Calculated properties

Q: What does r2SCAN meta-GGA give for TaSbO5 (I4mm, #107) (external pressure of 8 GPa) (remark: doubtful)?
A: The hole mass (harmonic mean over directions) is 1.435 m_e.